WIr2Ga [P4/mmm] was studied in HSE06 (remark: doubtful: it includes the strain energy of another functional's geometry), where its formation energy per atom equals -0.49 eV atom⁻¹.